{"compound": "Si11C", "space_group": "P3m1", "system": "B-on-C substitution, site fraction 1/4", "method": "r²SCAN", "energy of substitution [eV]": -1.03}
{"compound": "RbSbS2", "space_group": "P-1", "method": "HSE", "calculated largest gap near EF [eV]": 2.499, "calculated E_gap (HOMO-LUMO) [eV]": 2.499}